DFT results

Formula, System, Method, Remark, Result
a Si dangling bond (backed by three N) with added S near the interface of Si3N4 on the polar faces of GaN, "1.0 Å into the amorphous Si3N4 from interface 2, the N face, (000-1), of GaN against Si3N4", DFT (r2SCAN), "one site in one model; the site was built around H, so may be tight; a lower structure may be missing; the passivant also bonds to other atoms; its rebonding leaves an atom further out short of a bond; not checked against measurements", binding energy (positive if bound) relative to a free S atom (charge +1 before and after) 2.59 eV; binding energy (positive if bound) relative to a free S atom (Fermi level at the VBM of GaN) 2.59 eV; binding energy (positive if bound) relative to a free S atom (Fermi level at mid-gap of GaN) 2.59 eV
an O vacancy with added S near the interface of amorphous HfO2 on amorphous SiO2, 1.2 Å into the amorphous HfO2 from interface 1, HISS, one site in one model; a nearby site is lower; a lower state of another sort isn't counted; a lower structure may be missing; includes a wider rearrangement of the stack; not checked against measurements, binding energy (positive if bound) relative to a free S atom (charge +2 before and after) 2.39 eV; binding energy (positive if bound) relative to a free S atom (Fermi level at mid-gap of amorphous HfO2) 3.61 eV